First-principles data

With binary-encounter-Bethe (BEB) theory on Hartree-Fock orbitals with an ωB97M-V threshold, we obtain for gaseous WCl2Br2 (name: dibromodichlorotungsten) (remark: not checked against measurements; Hartree-Fock's electronic state may differ from DFT's) a peak total electron-impact ionization cross section of 17.7 Å² and an electron energy at the peak of the ionization cross section of 68 eV.
Calculations on the reaction [C4H6O2]H* + RuO4 → [C4H6O2]ORuO2(OH)* at a full inhibitor layer of butanoic acid (bound by nPrCOOH → C4H7O2* + ½ H2; 6.1 per nm²) on pristine Cu(111) (1.48 nm² periodic slab model) with r2SCAN+rVV10 (remark: not checked against measurements) yield a reaction energy (from the separated reactants to the adsorbed products) of -1.52 eV.
Calculations on an O atom (bonded to 1 In and 3 Zn; 2.85 Å from the defect) at an O vacancy (charge +2; the missing O was bonded to 3 In and 1 Zn; nearest metals Zn at 2.1 Å, In at 2.5 Å, In at 2.8 Å, In at 2.9 Å and Zn at 3.2 Å) in amorphous 5:1:3 indium-gallium-zinc oxide with DFT-r2SCAN (remark: such values missed their lab check; a learned potential made the glass; includes a lasting rearrangement of the glass; the sign means little, as η is near 1) yield a quadrupole coupling C_Q of ¹⁷O of -1.96 MHz and a field-gradient asymmetry η of 0.92.
Calculations on an individual Au atom on the (111) surface of Al with transition-state theory on RPBE with r2SCAN+rVV10's prefactor (remark: the same calculation in r2SCAN+rVV10 missed its lab check on barriers; only a scale, as the barrier is under 3 kT) yield a rate per path of hopping in the easiest direction (250 °C) of 8.4e+10 s⁻¹ and a rate per path of hopping in the easiest direction (400 °C) of 1.6e+11 s⁻¹.